Computed values

r2SCAN with HSE06 band edges run on R-Nb2O5 (space group C2/m), Mo_Nb defect (remark: further charges may be stable) finished: number of unpaired electrons (q = +1) = 0.00, number of unpaired electrons (q = 0) = 1
r2SCAN+rVV10 run on α-Bi2Pt, (001) facet, outermost layer Bi, subsurface Pt finished: change in distance of the outermost Bi atoms from the slab midplane on relaxation = -0.09 Å
DFT (r2SCAN) run on hexagonal Ba3C3CoN3 (space group P63/m), (0001) facet, outermost layer Ba3C3CoN3, subsurface Ba3C3CoN3 finished: calculated surface band gap = 0.26 eV
hybrid DFT (HSE06) run on wurtzite GaN (space group P63mc), Mg on Ga's site next to interstitial H finished: magnetic moment (q = 0) = 0 Bohr magnetons
r2SCAN+rVV10 with HSE06 band edges run on monoclinic BaSe2 (space group C2/c), P_Se defect, in the growth that favours it most finished: formation energy at the VBM for charge state +1 = 2.08 eV, formation energy at the VBM for charge state 0 = 2.21 eV, formation energy at the VBM for charge state -1 = 3.44 eV
DFT (r2SCAN) run on tetragonal CeRhSi3 (space group I4mm), (101) facet, outermost layer Ce, subsurface Si finished: E_vac − EF = 2.08 eV
r2SCAN with HSE06 band edges run on BiTa7O19 (space group P-6c2), Ti on Ta's site, site 12l at 0.03 0.33 0.16, in the growth that favours it most finished: ΔHf (EF = E_VBM + Eg/2) = 0.46 eV
r2SCAN+rVV10 with HSE06 band edges run on MgCd4S5 (space group R3m), interstitial S finished: zero-phonon line for electron capture in charge state +1 = 2.15 eV, reorganization energy for electron capture by the q = +1 defect = 0.96 eV, photoluminescence peak energy for radiative recombination of a conduction-band electron with the defect in charge state +1 = 1.19 eV, photoluminescence linewidth at 300 K for recombination of a conduction-band electron with the defect in charge state +1 = 0.54 eV